[r2SCAN] C2 Te1 Y4, film with its surfaces parallel to the (11-20) planes, about 7 Å thick (on the ordered crystal's own axes), with S for the outermost Te: vacuum work function = 2.64 eV
[BLYP] Y2PdGe (P21/m), (110) surface, 10.0 Å film: vacuum work function = 3.97 eV
[MACE-MPA-0 (machine-learned potential)] Co4ZnAl5 (P4/mmm): E_f = -0.47 eV atom⁻¹
[LDA] Ge2 Ni1 Sr1(11-20) (R-3m, no. 166), 6.0 Å film: calculated E_gap = 0.00 eV